Within PBEsol+DMFT at 600 K, Cd3MnS4 in P-43m is found to have a magnetic-ion contribution to the states at the poorer edge of that gap of 0.0 %.